Within LDA, ordered BaI₁.₂₅Cl₀.₇₅ (Pm) (remark: doubtful: the cell and its end members may not have kept one structure) is found to have an energy of mixing ΔE_mix (reference states: BaCl₂ and BaI₂, both in space group Pnma) of 5.458 meV per atom.
ordered BaI₁.₇₅Cl₀.₂₅ (Pm) was studied in PBEsol (remark: doubtful: it includes the strain energy of another functional's geometry), where its energy of mixing ΔE_mix (reference states: BaCl₂ and BaI₂, both in space group Pnma) equals -1.925 meV per atom.